RbCu3S2 (space group #164) was studied in HSE06 hybrid DFT, where its calculated band gap equals 2.60 eV.